Within HSE06 hybrid DFT, KMgYH6 in P3m1 is found to have a calculated E_g of 2.80 eV. PbCdSeTe in R3m was studied in r2SCAN meta-GGA, where its volume equals 28.7 Å^3/atom. cubic perovskite strontium titanium oxide (-0.5% uniaxial strain along [001]) was studied in DFT (PBEsol), where its frequency of the lowest Γ-point optical mode (negative values denote imaginary frequencies) equals -76.78 cm⁻¹ and its ε_∞ (isotropic average) equals 6.352. Experiment gives unstrained SrTiO3 (perovskite, Pm-3m) an electronic permittivity of 5.2. Within DFT (PBE), MnFe2PdNi8 in P4mm (-0.75% uniaxial strain along [001]) is found to have an average DOS within approximately ±0.4 eV of the Fermi level of 0.861 states/eV per atom, a near-E_F spin polarization of -43.28 %, a largest atomic spin magnetic moment of 3.353 μ_B, an E(ε) − E(0) of 0.310 meV per atom and a uniaxial tensile stress (negative in compression) of -1.122 GPa. Within WC, ZrSi3O8 in C2 is found to have a calculated smallest valence-to-conduction band gap at the same k-point of 5.386 eV. Within PET-OMat-S (machine-learned potential), GaBNAs in R3m is found to have a G_H of 92.75 GPa, a Hill Young's modulus E_H of 224.6 GPa, a stiffness matrix element C11 of 278.3 GPa, a stiffness matrix element C12 of 57.90 GPa, a stiffness matrix element C13 of 38.29 GPa and a stiffness matrix element C33 of 340.4 GPa. In5PAs4 in Cm was studied in r2SCAN meta-GGA, where its volume equals 27.9 Å^3/atom. Within DFT (PBE), Hf3ZrSe8 in P-4m2 (remark: doubtful: it includes the strain energy of another functional's geometry) is found to have a ΔH_f of -1.03 eV per atom.